1. tolovkite (IrSbS) [#198], (111) surface, top layer 3 Sb, then S, from the bulk band edges: DFT-r2SCAN ionisation energy 5.38 eV
2. Cu2CdSnTe3S(010) [#8], top layer half a plane of Te, then Cu, from the bulk band edges: DFT-HSE06 ionisation energy 5.48 eV
3. Sr2FeNbO6 [Fm-3m], (100) surface, ending in Sr2O2 over FeNbO4, from the bulk band edges: DFT-HSE06 ionisation energy 4.93 eV
4. GaAlS3 [Cc], (010) surface, ending in GaAlS3 over GaAlS3, from the bulk band edges: DFT-r2SCAN ionisation energy 6.42 eV
5. Y3Si6N11(100) [#100], top layer N, then Si, from the bulk band edges: DFT-HSE06 ionisation energy 5.66 eV
6. monoclinic ZnWO4(011), top layer O, then Zn, from the bulk band edges: DFT-HSE06 ionisation energy 7.79 eV
7. 15R-ZnS [R3m], (01-12) surface, ending in half a plane of Zn over S, Zn and S, from the bulk band edges: DFT-r2SCAN ionisation energy 6.38 eV [expt.: ZnS (phase not stated): ionisation energy 7.5 eV (photothreshold)]
8. BaCo2(PO4)2(0001) [#148], top layer Co, then 3 O, from the bulk band edges: r2SCAN+U ionisation energy 6.58 eV
9. KVO3 (potassium vanadium oxide) [#57], (120) surface, top layer O, then O and O, from the bulk band edges: DFT-r2SCAN ionisation energy 7.73 eV
10. Rb2Se3 (rubidium selenide) [#36], (010) surface, top layer Rb, then Rb and 2 Se, from the bulk band edges: r2SCAN+rVV10 ionisation energy 3.30 eV
11. C11H18CdO10 [P-1], (100) surface, ending in O (out of H2O) over H (out of CH2), H (out of HO), CO2 (out of CHO2), H (out of CHO2), O (out of HO), CH (out of CH2), 2 H (out of H2O) and 2 C, from the bulk band edges: r2SCAN+rVV10 ionisation energy 6.06 eV
12. RbH2I3O9(001) [#1], top layer IO (out of IO2), then H (out of HI) and O, from the bulk band edges: DFT-HSE06 ionisation energy 6.85 eV
13. Al4B6O15(11-20) [#146], top layer O, then B, from the bulk band edges: DFT-HSE06 ionisation energy 8.89 eV
14. KGaBr4 [R3c], (11-20) surface, ending in half a plane of Br over half a plane of Br and K, from the bulk band edges: DFT-HSE06 ionisation energy 7.88 eV
15. K3OCl(010) [#62], top layer KCl, then K, from the bulk band edges: r2SCAN+rVV10 ionisation energy 2.52 eV
16. goethite (FeO(OH)) [#62], (100) surface, top layer O, then H, from the bulk band edges: DFT-HSE06 ionisation energy 7.52 eV